AuBO2 (Pnma) / DFT (r2SCAN) / net moment 0.00 μB per atom
triclinic PtMoO5 (P-1), no spin / r²SCAN+rVV10 / density 7.74 g/cm³ / cohesive energy 5.23 eV/atom
rhombohedral NiCrO3 (R-3) / DFT (r2SCAN) (remark: the magnetic order is undecided) / net moment 0.00 μB per atom
tetragonal Ti10RhSb5 (I422) / DFT (r2SCAN) / net moment 0.00 μB per atom
orthorhombic YMgCH (Pnma) / r²SCAN+rVV10 / volume 13.0 Å³ per atom
monoclinic LaInGa2O6 (C2/c) / DFT (r2SCAN) / net moment 0.00 μB per atom
monoclinic Ag2IrWO6 (P21/m) / DFT (r2SCAN) / density 7.37 g/cm³ / energy above competing phases 126 meV/atom / cohesive energy 4.93 eV/atom
triclinic RuPoBr6 (P-1) / r²SCAN+rVV10 / density 5.49 g/cm³ / energy above competing phases 30 meV/atom / cohesive energy 2.68 eV/atom / states at Fermi level 0.40 per eV per atom
Th2Tc2Ga (Immm) / DFT (r2SCAN) / energy of formation -0.24 eV per atom
tetragonal Ni6PtGa (P4/mmm) / DFT (PBEsol) / energy of formation -0.15 eV per atom
tetragonal V3CrFe2 (P4/mmm) / DFT (r2SCAN) / bulk modulus 114 GPa
cubic Cs2Au4Sn (F-43m) / DFT (r2SCAN) / density 8.00 g/cm³ / cohesive energy 3.00 eV/atom / states at Fermi level 0.119 per eV per atom
RuAl2Si (P63/mmc) / DFT (r2SCAN) / density 5.19 g/cm³ / energy above competing phases 71 meV/atom / cohesive energy 5.04 eV/atom / states at Fermi level 0.46 per eV per atom
Lu2NiO5 (P-1) / r²SCAN+U / density 8.39 g/cm³ / energy above competing phases 165 meV/atom
Ga5Ge2 (Aea2) / DFT (r2SCAN) / computed least direct gap 1.05 eV
monoclinic Ba2CoNi4Ge4 (C2/m) / DFT (r2SCAN) (remark: the magnetic order is undecided) / net moment 0.15 μB per atom